Simulation summary

Task: estimate the r2SCAN+U result for Cr2Tm2O7 (space group I41/a).
Answer: shear modulus G 104 GPa and E 270 GPa